Simulation summary

crystal, theory, remark, result
amorphous Hf0.64Mg0.3La0.06O1.67, r2SCAN+rVV10, a learned potential made the glass, mass density ρm 7.781 g/cc; E 134 GPa; average cation coordination number 5.86; average distance between bonded atoms 2.112 Å; formation energy per atom -3.54 eV atom⁻¹
amorphous Si0.77P0.23O2.12, r2SCAN+rVV10, a learned potential made the glass, mass density ρm 2.361 g/cc; E 63.3 GPa; average cation coordination number 4.03; average distance between bonded atoms 1.603 Å; formation energy per atom -2.78 eV atom⁻¹
amorphous Ti0.85Nb0.15O2.08, r2SCAN+rVV10, a learned potential made the glass, mass density ρm 4.113 g/cc; E 123 GPa; average cation coordination number 5.69; average distance between bonded atoms 1.948 Å; formation energy per atom -3.21 eV atom⁻¹
amorphous Se0.59Ge0.23Sb0.18, r2SCAN+rVV10, a learned potential made the glass, mass density ρm 4.801 g/cc; E 21.3 GPa; average CN 2.67; average distance between bonded atoms 2.506 Å; formation energy per atom -0.181 eV atom⁻¹
amorphous Ta89Ba6Nb5 oxide, r2SCAN+rVV10, a learned potential made the glass, mass density ρm 7.290 g/cc; E 86.1 GPa; average cation coordination number 5.91; average distance between bonded atoms 2.050 Å; formation energy per atom -3.04 eV atom⁻¹
amorphous In0.38Zn0.36Ga0.26Ox, r2SCAN+rVV10, a learned potential made the glass, mass density ρm 6.064 g/cc; E 109 GPa; average cation coordination number 4.86; average distance between bonded atoms 2.042 Å; formation energy per atom -1.77 eV atom⁻¹
amorphous Al0.74Hf0.26O1.63, r2SCAN+rVV10, a learned potential made the glass, mass density ρm 5.211 g/cc; E 155 GPa; average cation coordination number 5.08; average distance between bonded atoms 1.901 Å; formation energy per atom -3.36 eV atom⁻¹
"amorphous silicon lanthanum aluminum oxynitride (La/(Si+La+Al) = 0.23, Al/(Si+La+Al) = 0.16, N/(N+O) = 0.41)", r2SCAN+rVV10, a learned potential made the glass, mass density ρm 3.892 g/cc; E 127 GPa; average cation coordination number 4.75; average distance between bonded atoms 2.017 Å; formation energy per atom -2.40 eV atom⁻¹
amorphous Al0.5Ba0.5O1.25, r2SCAN+rVV10, a learned potential made the glass, mass density ρm 4.454 g/cc; E 57.4 GPa; average cation coordination number 5.42; average distance between bonded atoms 2.405 Å; formation energy per atom -3.18 eV atom⁻¹
Co0.7B0.25Fe0.05 glass, DFT (r2SCAN), a learned potential made the glass, mass density ρm 8.180 g/cc; average CN 12.1; average distance between bonded atoms 2.381 Å; formation energy per atom 0.00331 eV atom⁻¹
amorphous Sb38As6Se36Te20, r2SCAN+rVV10, a learned potential made the glass, mass density ρm 5.414 g/cc; E 20.2 GPa; average CN 2.63; average distance between bonded atoms 2.717 Å; formation energy per atom -0.0964 eV atom⁻¹
amorphous Sn0.71In0.21W0.08O1.98, r2SCAN+rVV10, a learned potential made the glass, mass density ρm 6.681 g/cc; E 117 GPa; average cation coordination number 5.83; average distance between bonded atoms 2.073 Å; formation energy per atom -1.80 eV atom⁻¹
amorphous zirconium hafnium oxide (Hf/(Zr+Hf) = 0.2), r2SCAN+rVV10, a learned potential made the glass, mass density ρm 6.236 g/cc; E 139 GPa; average cation coordination number 6.43; average distance between bonded atoms 2.127 Å; formation energy per atom -3.67 eV atom⁻¹
amorphous Sb39Ge27Se34, r2SCAN+rVV10, a learned potential made the glass, mass density ρm 5.332 g/cc; E 26.9 GPa; average CN 3.01; average distance between bonded atoms 2.634 Å; formation energy per atom -0.0270 eV atom⁻¹
melt-quenched amorphous 86.4SiO₂–8.5La₂O₃–5.1Al₂O₃ (mol%), a learned potential, -, ρ_mass 2.849 g/cc; atom density 66.20 atoms/nm³; average cation coordination number 4.393
Ni0.62B0.31P0.07 glass, DFT (r2SCAN), a learned potential made the glass, mass density ρm 7.506 g/cc; average CN 11.2; average distance between bonded atoms 2.319 Å; formation energy per atom -0.209 eV atom⁻¹
melt-quenched amorphous 37.9La₂O₃–41.4TiO₂–13.8ZrO₂–6.9SiO₂ (mol%), r2SCAN+rVV10, a learned potential made the glass, mass density ρm 5.371 g/cc; E 85.9 GPa; average cation coordination number 6.31; average distance between bonded atoms 2.288 Å; formation energy per atom -3.62 eV atom⁻¹
W0.67Co0.33 glass, DFT (r2SCAN), a learned potential made the glass, mass density ρm 16.47 g/cc; average CN 12.6; average distance between bonded atoms 2.757 Å; formation energy per atom 0.339 eV atom⁻¹
Fe0.69B0.22Zr0.09 glass, DFT (r2SCAN), a learned potential made the glass, mass density ρm 7.180 g/cc; average CN 11.9; average distance between bonded atoms 2.517 Å; formation energy per atom -0.0247 eV atom⁻¹
amorphous Se0.51As0.33Sb0.16, r2SCAN+rVV10, a learned potential made the glass, mass density ρm 4.793 g/cc; E 16.7 GPa; average CN 2.55; average distance between bonded atoms 2.522 Å; formation energy per atom -0.0668 eV atom⁻¹
amorphous Al82Y18 oxide, r2SCAN+rVV10, a learned potential made the glass, mass density ρm 3.586 g/cc; E 140 GPa; average cation coordination number 4.88; average distance between bonded atoms 1.922 Å; formation energy per atom -3.35 eV atom⁻¹
amorphous S0.73Sb0.12As0.08Ge0.07, r2SCAN+rVV10, a learned potential made the glass, mass density ρm 3.003 g/cc; E 14.2 GPa; average CN 2.37; average distance between bonded atoms 2.286 Å; formation energy per atom -0.0954 eV atom⁻¹
amorphous Zr0.52Mg0.48O1.52, r2SCAN+rVV10, a learned potential made the glass, mass density ρm 4.611 g/cc; E 136 GPa; average cation coordination number 5.68; average distance between bonded atoms 2.087 Å; formation energy per atom -3.37 eV atom⁻¹
amorphous Sn0.46In0.24Ge0.22Al0.08O1.84, r2SCAN+rVV10, a learned potential made the glass, mass density ρm 5.933 g/cc; E 111 GPa; average cation coordination number 5.39; average distance between bonded atoms 2.023 Å; formation energy per atom -1.85 eV atom⁻¹
amorphous As5Se80S15, r2SCAN+rVV10, a learned potential made the glass, mass density ρm 3.925 g/cc; E 11.4 GPa; average CN 2.05; average distance between bonded atoms 2.325 Å; formation energy per atom 0.0884 eV atom⁻¹
melt-quenched amorphous Ta₅₁Cu₂₇N₂₂, DFT (r2SCAN), a learned potential made the glass, mass density ρm 13.50 g/cc; average CN 10.7; average distance between bonded atoms 2.696 Å; formation energy per atom -0.326 eV atom⁻¹
amorphous Fe57Co21B17C5, DFT (r2SCAN), a learned potential made the glass, mass density ρm 7.571 g/cc; average CN 12.1; average distance between bonded atoms 2.446 Å; formation energy per atom 0.0563 eV atom⁻¹
amorphous Al0.57Ta0.43O1.93, r2SCAN+rVV10, a learned potential made the glass, mass density ρm 5.803 g/cc; E 116 GPa; average cation coordination number 4.98; average distance between bonded atoms 1.879 Å; formation energy per atom -3.11 eV atom⁻¹
amorphous Zr0.77Al0.23O1.89, r2SCAN+rVV10, a learned potential made the glass, mass density ρm 5.058 g/cc; E 150 GPa; average cation coordination number 6.07; average distance between bonded atoms 2.078 Å; formation energy per atom -3.57 eV atom⁻¹
amorphous Ge31Sb19Se44Te6, r2SCAN+rVV10, a learned potential made the glass, mass density ρm 5.029 g/cc; E 26.0 GPa; average CN 2.86; average distance between bonded atoms 2.568 Å; formation energy per atom -0.105 eV atom⁻¹
Fe0.74Si0.16B0.1 glass, DFT (r2SCAN), a learned potential made the glass, mass density ρm 6.935 g/cc; average CN 12.2; average distance between bonded atoms 2.519 Å; formation energy per atom -0.0489 eV atom⁻¹
"amorphous silicon calcium oxynitride (Ca/(Si+Ca) = 0.29, N/(N+O) = 0.66)", r2SCAN+rVV10, a learned potential made the glass, mass density ρm 2.917 g/cc; E 139 GPa; average cation coordination number 4.65; average distance between bonded atoms 2.016 Å; formation energy per atom -1.85 eV atom⁻¹